Simulation summary

When copper in an interstitial position in monoclinic WO₃ (space group P2₁/c) (under the most favorable growth conditions for the defect) is calculated with r2SCAN with HSE06 band edges (remark: further charges may be stable), the defect formation energy at the valence band maximum (q = +3) is -5.19 eV, the defect formation energy at the valence band maximum (q = +2) is -4.37 eV, the defect formation energy at the valence band maximum (q = +1) is -2.00 eV and the defect formation energy at the valence band maximum (q = 0) is 0.90 eV.